## C18H9BO3 (space group C2/c, No. 15)
r2SCAN+rVV10 results
2p orbital population per C atom (occupied states): 2.8
VBM-referenced center of mass of the occupied C 2p partial DOS: -5.01 eV
1s orbital population per H atom (occupied states): 0.7
VBM-referenced center of mass of the occupied H 1s partial DOS: -6.07 eV
2p orbital population per B atom (occupied states): 1.9
VBM-referenced center of mass of the occupied B 2p partial DOS: -3.53 eV

## ZnVP2O7 (space group P-1)
r2SCAN+U results
2p orbital population per O atom (occupied states): 4.9
VBM-referenced center of mass of the occupied O 2p partial DOS: -6.02 eV

## Ir9NiV2 (space group P4/mmm, No. 123)
r2SCAN results
3d orbital population per V atom (occupied states): 3.8
centroid of the occupied V 3d PDOS (EF = 0): -2.61 eV
3d orbital population per Ni atom (occupied states): 8.7
centroid of the occupied Ni 3d PDOS (EF = 0): -2.02 eV
5d orbital population per Ir atom (occupied states): 7.9
centroid of the occupied Ir 5d PDOS (EF = 0): -3.68 eV

## SrPdAsO6 (space group P312)
r2SCAN results
2p orbital population per O atom (occupied states): 4.9
centroid of the occupied O 2p PDOS (EF = 0): -2.70 eV